First-principles data

We ran HSE06 on corundum-type vanadium(III) oxide and found that its calculated electronic band gap is 1.70 eV. When V2O3 (phase not stated) is measured, the band gap is 0.66 eV (70 K).